{"formula": "amorphous phase of InGaZnO4 (270 K/ps quench)", "case": "O atom (bonded to 1 In and 2 Ga; 3.05 Å from the defect) at an O vacancy holding one H (charge -1; as H on metal; the missing O was bonded to 1 In and 2 Ga; nearest metals Ga at 1.7 Å, Ga at 1.8 Å, In at 2.5 Å, Ga at 3.4 Å and Zn at 3.4 Å)", "xc": "r²SCAN", "remark": "not checked against measurements; a learned potential made the glass; metals trap two of the electrons, and in HSE06 such forms are almost never as stable as charge +1; includes a lasting rearrangement of the glass; without the cell's charged background, about 0.2 eV higher per unit of positive charge; with the core hole its sign may differ", "initial-state O 1s core-level binding energy shift relative to the O average in the defect-free film [eV]": -0.40, "initial-state contribution to the O 1s binding energy shift, referenced to the same atom with no defect present [eV]": -0.16}